1. Ba₃WO₆ (tribarium tungstate) (C2/m): vdW-DF volume 17.8 Å³ per atom
2. LiAg₃ZrSe₄ (P4̄3m): SevenNet-l3i5+D3(BJ) (machine-learned potential) longitudinal speed of sound in a polycrystal 2.973 km/s, transverse speed of sound in a polycrystal 1.411 km/s, elastic Debye temperature 161.4 K